m-HfO2, pair made of Zr substituting for Hf and Sr substituting for Hf, charge -1, spin 1/2, about C1 symmetry, nucleus: Hf with 7 O at 2.04 to 2.21 Å, 3.09 Å from the atom with the most spin by HSE06 → Voronoi atomic spin population ρ -0.004 electrons, atomic d spin population ρd (PAW sphere) -0.003 electrons